Task: estimate the r2SCAN+rVV10 result for the (112) surface plane of Tl9HoTe6 in I4/m.
Answer: specific surface energy 0.36 J/m2

Task: estimate the r2SCAN result for the (011) surface plane of double perovskite Sr2CdWO6 in P21/c.
Answer: specific surface energy 1.12 J/m2

Task: estimate the r2SCAN result for the (102) surface of ZnIn2GeN4 in I-42m.
Answer: specific surface energy 1.67 J/m2

Q: What does r2SCAN+rVV10 give for the (111) surface of TiMoB2 in Amm2?
A: The specific surface energy is 3.53 J/m2.

Q: What does r2SCAN+rVV10 give for the (311) surface plane of ErCu4Ag in F-43m?
A: The specific surface energy is 1.83 J/m2.

Task: estimate the r2SCAN result for the (331) surface of Sc2ZrAg in Fm-3m.
Answer: specific surface energy 1.34 J/m2

Task: estimate the r2SCAN result for the (10-12) surface of Hf3SiN2 in P63/mmc.
Answer: specific surface energy 1.76 J/m2

Q: What does r2SCAN give for the (111) surface plane of ZrZn2Sn in P4/mmm?
A: The specific surface energy is 1.09 J/m2.

Task: estimate the r2SCAN result for the (001) surface of Cu2CdGeTeS3 in Cm (remark: may be polar).
Answer: specific surface energy 0.80 J/m2

Task: estimate the r2SCAN result for the (10-10) surface plane of ThNiAl in P-62m (spin-paired calculation).
Answer: specific surface energy 1.59 J/m2

Q: What does r2SCAN+rVV10 give for the (001) surface plane of C12N2F10 in C2/c?
A: The specific surface energy is 0.20 J/m2.

Task: estimate the r2SCAN+rVV10 result for the (110) surface plane of AgZn2F5 in Cmcm.
Answer: specific surface energy 0.62 J/m2

Q: What does r2SCAN+rVV10 give for the (131) surface of Ca3C3Cl2 in Cmcm (remark: may be polar)?
A: The specific surface energy is 0.91 J/m2.

Q: What does r2SCAN give for the (131) surface of TiCoPt in Cmcm?
A: The specific surface energy is 2.00 J/m2.

Task: estimate the r2SCAN result for the (0001) surface plane of ZrTiInN in P-3m1.
Answer: specific surface energy 1.92 J/m2

Task: estimate the r2SCAN+rVV10 result for the (22-3) surface of AgInTeSe in Cc.
Answer: specific surface energy 0.45 J/m2

Task: estimate the r2SCAN+rVV10 result for the (11-22) surface plane of LiBaAs in P-6m2.
Answer: specific surface energy 0.74 J/m2

Task: estimate the r2SCAN result for the (010) surface plane of TlGa15Mo8O48 in Fmm2.
Answer: specific surface energy 0.68 J/m2

Task: estimate the r2SCAN result for the (011) surface of Sr2BiO4 in Pbam.
Answer: specific surface energy 0.64 J/m2

Q: What does r2SCAN give for the (001) surface plane of Zr3Pt4Sb4 in I-42m (remark: may be polar)?
A: The specific surface energy is 1.50 J/m2.

Q: What does r2SCAN give for the (110) surface plane of MgBeSn2P4 in I-4?
A: The specific surface energy is 0.86 J/m2.

Q: What does r2SCAN give for the (112) surface plane of Co5Pt2 in C2/m?
A: The specific surface energy is 1.91 J/m2.

Q: What does r2SCAN give for the (310) surface plane of Hg2CdTe2S in Cmc21?
A: The specific surface energy is 0.18 J/m2.

Task: estimate the r2SCAN result for the (112) surface plane of Ag2Au2In in C2/c.
Answer: specific surface energy 0.75 J/m2

Task: estimate the r2SCAN+rVV10 result for the (110) surface plane of HgCd3S4 in P-43m.
Answer: specific surface energy 0.53 J/m2

Task: estimate the r2SCAN result for the (01-12) surface of CaAlSiH in P3m1 (remark: may be polar).
Answer: specific surface energy 0.94 J/m2

Task: estimate the r2SCAN+rVV10 result for the (310) surface plane of half-Heusler CePdBi.
Answer: specific surface energy 1.19 J/m2

Q: What does r2SCAN give for the (001) surface of Ag2MgSiTe4 in I-42m?
A: The specific surface energy is 0.23 J/m2.

Q: What does r2SCAN give for the (10-10) surface of W2N in P63/mmc?
A: The specific surface energy is 3.04 J/m2.

Task: estimate the r2SCAN result for the (101) surface plane of Ti4WIr3 in I4/mmm.
Answer: specific surface energy 2.68 J/m2

Task: estimate the r2SCAN result for the (112) surface plane of potassium metatitanate in Cmcm.
Answer: specific surface energy 0.61 J/m2

Task: estimate the r2SCAN result for the (112) surface plane of Ni2CuIn in I4/mmm (spin-paired calculation).
Answer: specific surface energy 1.45 J/m2